Computed values

| Formula | Symmetry | Functional | Result |
|---|---|---|---|
| Y3ZnGa | Cmcm, no. 63 | DFT (r2SCAN) | plasma frequency 1.72 eV; rms Fermi velocity 2.18 ×10⁵ m/s; resistivity times mean free path 41.3 ×10⁻¹⁶ Ω m²; lowest plasma frequency 1.33 eV; highest plasma frequency 2.13 eV; resistivity times mean free path along best axis 30.4 ×10⁻¹⁶ Ω m² |
| Sc5Ga2Ge2 | Cmce, no. 64 | DFT (r2SCAN) | absorption of a small sphere in water (400 to 700 nm) 19 μm²/μm³; absorption of a small sphere in water (700 to 1350 nm) 6.1 μm²/μm³ |
| NiPd2As2 | Ibam, no. 72 | DFT (r2SCAN) | electrons per atom (filled shells, As 4p) 3.5; band centre from the Fermi level (filled shells, As 4p) -4.17 eV |
| Ac2O2Te | I4/mmm | r2SCAN shifted to the HSE06 gap | refractive index at long wavelengths 2.36; electronic permittivity 5.58; refractive index at 589 nm 2.50; birefringence at long wavelengths 0.105; birefringence at 589 nm 0.159; Abbe number 13 |
| La2CS | R-3m, no. 166 | DFT (r2SCAN) | absorption of a small sphere in water (400 to 700 nm) 9.9 μm²/μm³; absorption of a small sphere in water (700 to 1350 nm) 5.9 μm²/μm³ |
| Ba2In3PaTe6 | C2/m, no. 12 | r2SCAN+rVV10 | mean Bader charge (Ba) 1.40 e; mean Bader charge (In) 0.53 e; mean Bader charge (Pa) 1.86 e; mean Bader charge (Te) -1.04 e |
| YPd3B | P4mm, no. 99 | DFT (r2SCAN) | nearest neighbours (Pd–B) 2.09 Å; nearest neighbours (Y–Pd) 2.87 Å |
| La2CrAl3 | R-3m, no. 166 | DFT (r2SCAN) | log moment slope with log volume 0.54; hydrostatic bulk modulus 66.4 GPa |
| C12H19Ga | P-1 | hybrid DFT (HSE06) | calculated band gap 4.67 eV |
| Sr2GaTiS5 | Cmc21 | DFT (r2SCAN) | shear modulus 30.8 GPa; Young's modulus 77.4 GPa; Poisson ratio 0.26; density 3.74 g/cm³; hydrostatic bulk modulus 52.0 GPa; universal anisotropy index 0.53 |
| MgB2C2 | Cmce, no. 64 | hybrid DFT (HSE06) | calculated least direct gap 2.00 eV; calculated band gap with spin-orbit coupling 1.89 eV |
| BaNiRhGe2 | I-4m2 | DFT (r2SCAN) | formation energy -0.61 eV per atom |
| Sc3Co2In3 | P-62m | DFT (r2SCAN) | volume 19.2 Å³ per atom |
| La2Ni3CuSb4 | P-4m2, no. 115 | DFT (r2SCAN) | interband ε2 (3 eV) 12; interband ε2 (5 eV) 8.5 |
| Tm6WO12 | R-3, no. 148 | r2SCAN shifted to the HSE06 gap | refractive index at 589 nm (across c) 2.07; refractive index at 589 nm (along c) 2.03 |
| Ta2V3W | R-3m, no. 166 | DFT (r2SCAN) | shear modulus 93.1 GPa; Young's modulus 246 GPa; Poisson ratio 0.32; density 12.5 g/cm³; hydrostatic bulk modulus 230 GPa; universal anisotropy index 0.03 |